Y2PdAs2 (P63mc); r2SCAN; σ_abs/V for a small spherical nanoparticle in water at λ = 400–700 nm: 15 μm²/μm³; σ_abs/V for a small spherical nanoparticle in water at λ = 700–1350 nm: 2.5 μm²/μm³
Ba-Ag-In compound Ba12Ag5In (Immm, #71); r2SCAN; magnetization: 0.007 T; spin polarization at the Fermi level: -11 %
Ta-Nb-Ir compound Ta2NbIr3 (Imma, #74); r2SCAN; mean interband ε″ (800–2500 nm): 44
Eu2BN2I (P21/m); r2SCAN; energy separation between the spin-up and spin-down valence band maxima: 2.94 eV; conduction band edge splitting ΔEc between spin channels: 0.18 eV
AcCmV2O8 (I-4m2); r2SCAN; electric field gradient (EFG) Vzz at actinium nuclei: 4.82 ×10²¹ V/m²; ηQ(Ac): 0.00
PdU2S4 (Fdd2); r2SCAN; U-site μ_spin magnitude (incl. SOC): 1.82 μ_B; net spin magnetic moment including spin–orbit interaction: 3.79 μB per formula unit
Hf2MoB6 (hafnium molybdenum boride) (P6/mmm, #191); r2SCAN; average net Bader charge per Hf atom: 1.70 e; average net Bader charge per Mo atom: 0.93 e; average net Bader charge per B atom: -0.72 e
Mg-Co-Zn compound Mg2CoZn (Imm2, #44); r2SCAN; mean Bader atomic volume of magnesium: 6.3 Å3; mean Bader atomic volume of cobalt: 26.5 Å3; mean Bader atomic volume of zinc: 24.9 Å3